DFT results

When the calcium zinc silicide Ca2Zn5Si (Cmcm, no. 63) is calculated with DFT-r2SCAN, the ε1 at 633 nm is -2.4 and the Im(ε) at 633 nm is 16. We ran DFT-r2SCAN on YPd2Sn (Fm-3m) and found that its ε1 at 633 nm is -5.5 and its Im(ε) at 633 nm is 13.